DFT-r2SCAN gives DyNi2Ge2 (dysprosium nickel germanide) [I4/mmm] a states at the Fermi level per eV per atom of its element (Dy 5d) of 0.67, a states at the Fermi level per eV per atom of its element (Ni 3d) of 0.77, a states at the Fermi level per eV per atom of its element (Ge 4s) of 0.038 and a states at the Fermi level per eV per atom of its element (Ge 4p) of 0.31.
DFT-r2SCAN gives intermetallic V4AlSn [Cmmm] a states at the Fermi level per eV per atom of its element (V 3d) of 1.11, a states at the Fermi level per eV per atom of its element (Al 3p) of 0.086, a states at the Fermi level per eV per atom of its element (Sn 5s) of 0.021 and a states at the Fermi level per eV per atom of its element (Sn 5p) of 0.061.
DFT-r2SCAN predicts that C40 niobium disilicide [P6_422] has a states at the Fermi level per eV per atom of its element (Nb 4d) of 0.73 and a states at the Fermi level per eV per atom of its element (Si 3p) of 0.11.
DFT-r2SCAN predicts that intermetallic ScAuZn [P-62m] has a states at the Fermi level per eV per atom of its element (Sc 3d) of 1.35, a states at the Fermi level per eV per atom of its element (Au 5d) of 0.072 and a states at the Fermi level per eV per atom of its element (Zn 3d) of 0.009.
DFT-r2SCAN predicts that intermetallic VPd12Bi3 [P4/mmm] has a states at the Fermi level per eV per atom of its element (V 3d) of 1.22, a states at the Fermi level per eV per atom of its element (Pd 4d) of 0.34, a states at the Fermi level per eV per atom of its element (Bi 6s) of 0.038 and a states at the Fermi level per eV per atom of its element (Bi 6p) of 0.69.
DFT-r2SCAN gives intermetallic Gd2Ni2Cu [Immm] a states at the Fermi level per eV per atom of its element (Gd 5d) of 0.93, a states at the Fermi level per eV per atom of its element (Gd 4f) of 0.034, a states at the Fermi level per eV per atom of its element (Ni 3d) of 0.39 and a states at the Fermi level per eV per atom of its element (Cu 3d) of 0.12.
DFT-r2SCAN gives intermetallic Ca6Ir2Ag [Immm] a states at the Fermi level per eV per atom of its element (Ca 3d) of 0.36, a states at the Fermi level per eV per atom of its element (Ir 5d) of 0.39 and a states at the Fermi level per eV per atom of its element (Ag 4d) of 0.028.
DFT-r2SCAN gives Y5Ru19P12 (yttrium ruthenium phosphide) [P-62m] a states at the Fermi level per eV per atom of its element (Y 4d) of 0.36, a states at the Fermi level per eV per atom of its element (Ru 4d) of 0.56 and a states at the Fermi level per eV per atom of its element (P 3p) of 0.12.
DFT-r2SCAN predicts that intermetallic Co3Pt5 [P4/mmm] has a states at the Fermi level per eV per atom of its element (Co 3d) of 0.97 and a states at the Fermi level per eV per atom of its element (Pt 5d) of 0.37.
r2SCAN+rVV10 gives Ba8As5S [I-4] a states at the Fermi level per eV per atom of its element (Ba 5d) of 0.25, a states at the Fermi level per eV per atom of its element (As 4s) of 0.006, a states at the Fermi level per eV per atom of its element (As 4p) of 1.69 and a states at the Fermi level per eV per atom of its element (S 3p) of 0.072.
r2SCAN+rVV10 predicts that RbV5Te8 (rubidium vanadium telluride) [C2/m] has a states at the Fermi level per eV per atom of its element (V 3d) of 0.75, a states at the Fermi level per eV per atom of its element (Te 5s) of 0.005 and a states at the Fermi level per eV per atom of its element (Te 5p) of 0.15.
r2SCAN+rVV10 predicts that La6CSe3S2 [C2/m] has a states at the Fermi level per eV per atom of its element (La 5d) of 0.60, a states at the Fermi level per eV per atom of its element (La 4f) of 0.11, a states at the Fermi level per eV per atom of its element (C 2p) of 0.081, a states at the Fermi level per eV per atom of its element (Se 4p) of 0.063 and a states at the Fermi level per eV per atom of its element (S 3p) of 0.040.